Simulation summary

According to r2SCAN, the 10 non-hydroxyl O atoms (those within 4 Å of the defect) at interstitial H (charge -1; as a hydroxyl; nearest metals Zn at 2.6 Å, Zn at 2.6 Å, Zn at 2.6 Å, Ga at 2.6 Å and Zn at 2.8 Å) in amorphous InGaZnO_x (In/Ga/Zn molar ratio 1/3/6) (remark: not checked against measurements; a learned potential made the glass; it may ionize in a larger cell; metals trap two of the electrons, and in HSE06 such forms are almost never as stable as charge +1; includes a lasting rearrangement of the glass; without the cell's charged background, about 0.2 eV higher per unit of positive charge) has a mean initial-state O 1s core-level shift (CLS) in binding energy vs. the same atoms without the defect of -0.07 eV.
At the r2SCAN level, the 11 non-hydroxyl O atoms (those within 4 Å of the defect) at interstitial H (charge -1; as a hydroxyl; nearest metals Ga at 2.4 Å, Ga at 2.4 Å, In at 2.8 Å, Ga at 2.9 Å and Ga at 3.0 Å) in amorphous In-Ga-Zn oxide (In:Ga:Zn = 1:2:1) (remark: not checked against measurements; a learned potential made the glass; it may ionize in a larger cell; metals trap two of the electrons, and in HSE06 such forms are almost never as stable as charge +1; includes a lasting rearrangement of the glass; without the cell's charged background, about 0.2 eV higher per unit of positive charge) shows a mean initial-state O 1s core-level shift (CLS) in binding energy vs. the same atoms without the defect of 0.03 eV.
At the PBEsol on HSE06 geometries level, the model's 4 O atoms bonded to three Al and one Hf in the amorphous Al2O3 in a stack of amorphous HfO2 film on amorphous Al2O3 (remark: atoms' shifts narrowly missed their lab check; one small model of the interface) shows a ⟨ΔE_B⟩ of O 1s (initial state, zero at the mean line inside the amorphous Al2O3) of 0.11 eV, a lowest initial-state contribution to the oxygen 1s chemical shift from the mean peak position inside the amorphous Al2O3 of -0.21 eV and an O 1s ΔBE_max (initial state, vs. a-Al2O3 interior mean) of 0.46 eV.
At the r2SCAN level, the 10 non-hydroxyl O atoms (those within 4 Å of the defect) at interstitial H (charge -1; as a hydroxyl; nearest metals Zn at 2.3 Å, In at 2.6 Å, In at 2.6 Å, Zn at 2.9 Å and In at 3.0 Å) in amorphous InGaZnO_x (In/Ga/Zn molar ratio 4/1/1) (remark: not checked against measurements; a learned potential made the glass; it may ionize in a larger cell; metals trap two of the electrons, and in HSE06 such forms are almost never as stable as charge +1; without the cell's charged background, about 0.2 eV higher per unit of positive charge) shows a mean initial-state O 1s core-level shift (CLS) in binding energy vs. the same atoms without the defect of 0.00 eV.
According to r2SCAN, the 13 non-hydroxyl O atoms (those within 4 Å of the defect) at interstitial H (charge -1; as a hydroxyl; nearest metals Zn at 2.2 Å, Zn at 2.4 Å, Zn at 2.5 Å, Zn at 2.6 Å and Zn at 2.7 Å) in amorphous Ga-Zn oxide (Ga:Zn = 1:2) (remark: not checked against measurements; a learned potential made the glass; metals trap two of the electrons, and in HSE06 such forms are almost never as stable as charge +1; includes a lasting rearrangement of the glass; without the cell's charged background, about 0.2 eV higher per unit of positive charge) has a mean initial-state O 1s core-level shift (CLS) in binding energy vs. the same atoms without the defect of -0.22 eV.
At the r2SCAN level, the 11 O atoms (those within 4 Å of the defect) at an O vacancy (charge 0; the missing O was bonded to 1 In and 3 Zn; nearest metals In at 2.1 Å, Zn at 2.2 Å, Zn at 2.5 Å, Zn at 2.7 Å and Zn at 3.1 Å) in amorphous In-Zn oxide (In:Zn = 1:5) (remark: not checked against measurements; a learned potential made the glass; it may ionize in a larger cell) shows a mean initial-state O 1s core-level shift (CLS) in binding energy vs. the same atoms without the defect of 0.16 eV.
At the r2SCAN level, the 11 non-hydroxyl O atoms (those within 4 Å of the defect) at interstitial H (charge +1; as a hydroxyl; nearest metals Zn at 2.4 Å, Zn at 2.5 Å, Zn at 2.5 Å, Zn at 2.6 Å and Zn at 2.8 Å) in amorphous gallium zinc oxide with an atomic Ga:Zn ratio of 1:5 (remark: not checked against measurements; a learned potential made the glass; includes a lasting rearrangement of the glass; without the cell's charged background, about 0.2 eV higher per unit of positive charge) shows a mean initial-state O 1s core-level shift (CLS) in binding energy vs. the same atoms without the defect of 0.02 eV.
According to r2SCAN, the 12 non-hydroxyl O atoms (those within 4 Å of the defect) at interstitial H (charge +1; as a hydroxyl; nearest metals Ga at 2.5 Å, In at 2.6 Å, Ga at 2.6 Å, In at 2.7 Å and In at 2.8 Å) in amorphous InGaZnO_x (In/Ga/Zn molar ratio 3/2/1) (remark: not checked against measurements; a learned potential made the glass; without the cell's charged background, about 0.2 eV higher per unit of positive charge) has a mean initial-state O 1s core-level shift (CLS) in binding energy vs. the same atoms without the defect of 0.03 eV.
At the r2SCAN level, the 13 O atoms (those within 4 Å of the defect) at interstitial H (charge -1; as H on metal; nearest metals Ga at 1.6 Å, In at 2.1 Å, In at 2.9 Å, Zn at 3.4 Å and Ga at 3.7 Å) in amorphous InGaZnO_x (In/Ga/Zn molar ratio 2/1/3) (remark: not checked against measurements; a learned potential made the glass; usually not the lowest form at this charge; includes a lasting rearrangement of the glass; without the cell's charged background, about 0.2 eV higher per unit of positive charge) shows a mean initial-state O 1s core-level shift (CLS) in binding energy vs. the same atoms without the defect of -0.12 eV.
At the r2SCAN level, the 15 non-hydroxyl O atoms (those within 4 Å of the defect) at an O vacancy holding two H (charge +2; as one H on metal and a hydroxyl; the missing O was bonded to 4 In; nearest metals In at 2.1 Å, In at 2.5 Å, In at 2.6 Å, In at 3.1 Å and In at 3.7 Å) in amorphous In-Ga-Zn oxide (In:Ga:Zn = 3:1:1) (remark: not checked against measurements; a learned potential made the glass; without the cell's charged background, about 0.2 eV higher per unit of positive charge) shows a mean initial-state O 1s core-level shift (CLS) in binding energy vs. the same atoms without the defect of 0.00 eV.
At the r2SCAN level, the 12 non-hydroxyl O atoms (those within 4 Å of the defect) at interstitial H (charge +1; as a hydroxyl; nearest metals Ga at 2.4 Å, Ga at 2.5 Å, Zn at 2.5 Å, Ga at 2.6 Å and Ga at 3.4 Å) in amorphous gallium zinc oxide with an atomic Ga:Zn ratio of 2:1 (remark: not checked against measurements; a learned potential made the glass; includes a lasting rearrangement of the glass; without the cell's charged background, about 0.2 eV higher per unit of positive charge) shows a mean initial-state O 1s core-level shift (CLS) in binding energy vs. the same atoms without the defect of 0.00 eV.
At the r2SCAN level, the 102 O atoms in amorphous InGaZnO_x (In/Ga/Zn molar ratio 1/4/1) (quenched structure 7, no defects) (remark: not checked against measurements; a learned potential made the glass) shows an average initial-state O 1s binding energy shift of the 3 atoms coordinated by 2 Ga, relative to the average over all O atoms of -0.46 eV, a mean O 1s core-level binding-energy shift in the initial-state approximation for the 14 sites coordinated by 2 Ga and 1 Zn, referenced to the mean of all O sites of -0.11 eV, a mean O 1s core-level binding-energy shift in the initial-state approximation for the 3 sites coordinated by 2 Ga and 2 Zn, referenced to the mean of all O sites of 0.08 eV, an average initial-state O 1s binding energy shift of the 22 atoms coordinated by 3 Ga, relative to the average over all O atoms of 0.16 eV, a mean O 1s core-level binding-energy shift in the initial-state approximation for the 5 sites coordinated by 3 Ga and 1 Zn, referenced to the mean of all O sites of 0.06 eV and an average initial-state O 1s binding energy shift of the 3 atoms coordinated by 4 Ga, relative to the average over all O atoms of 0.44 eV.
At the r2SCAN level, the 18 O atoms (those within 4 Å of the defect) at an O vacancy holding two H (charge 0; as two H on metals; the missing O was bonded to 3 Ga; nearest metals Ga at 1.7 Å, Ga at 1.9 Å, Ga at 2.3 Å, Ga at 3.3 Å and Ga at 3.4 Å) in amorphous Ga-Zn oxide (Ga:Zn = 5:1) (remark: not checked against measurements; a learned potential made the glass) shows a mean initial-state O 1s core-level shift (CLS) in binding energy vs. the same atoms without the defect of -0.06 eV.
At the r2SCAN level, the 10 non-hydroxyl O atoms (those within 4 Å of the defect) at interstitial H (charge -1; as a hydroxyl; nearest metals Ga at 2.4 Å, Ga at 2.7 Å, Ga at 2.7 Å, In at 2.7 Å and In at 2.8 Å) in amorphous In-Ga-Zn oxide (In:Ga:Zn = 1:3:2) (remark: not checked against measurements; a learned potential made the glass; metals trap two of the electrons, and in HSE06 such forms are almost never as stable as charge +1; without the cell's charged background, about 0.2 eV higher per unit of positive charge) shows a mean initial-state O 1s core-level shift (CLS) in binding energy vs. the same atoms without the defect of -0.12 eV.
At the r2SCAN level, the 14 O atoms (those within 4 Å of the defect) at an O vacancy holding one H (charge +1; as H on metal; the missing O was bonded to 3 In and 2 Zn; nearest metals Zn at 1.9 Å, In at 2.1 Å, In at 2.5 Å, In at 2.7 Å and Zn at 2.7 Å) in amorphous indium zinc oxide with an atomic In:Zn ratio of 1:2 (remark: not checked against measurements; a learned potential made the glass; without the cell's charged background, about 0.2 eV higher per unit of positive charge) shows a mean initial-state O 1s core-level shift (CLS) in binding energy vs. the same atoms without the defect of 0.06 eV.
At the r2SCAN level, the 11 O atoms (those within 4 Å of the defect) at an O vacancy (charge +2; the missing O was bonded to 4 In; nearest metals In at 2.1 Å, In at 2.3 Å, In at 2.6 Å, In at 2.7 Å and In at 3.3 Å) in amorphous In2O3 (remark: not checked against measurements; a learned potential made the glass; without the cell's charged background, about 0.2 eV higher per unit of positive charge) shows a mean initial-state O 1s core-level shift (CLS) in binding energy vs. the same atoms without the defect of 0.25 eV.